bare Ru(0001) surface relative to amorphous SiO<sub>2</sub> with 4.1 OH nm⁻², initial uptake of dicarbonyl(cyclopentadienyl)(ethyl)ruthenium with no inhibitor, under 10 Pa of precursor by transition-state theory on rev-vdW-DF2//r2SCAN+rVV10 (no better than guessing on published processes) (remark: this method missed its lab check on sticking probabilities; first steps on ideal surfaces, not a film's selectivity; one patch of a glass that a learned potential made; the slab has a lower form; this approach missed its lab check on selectivity; uptake on Ru(0001) may be too high; uptake on SiO2 is rough) => log10 of the uptake rate on Ru(0001) over that on SiO2 (150 °C) 6.7, log10 of the uptake rate on Ru(0001) over that on SiO2 (250 °C) 6.4, log10 of the uptake rate on Ru(0001) over that on SiO2 (350 °C) 6.2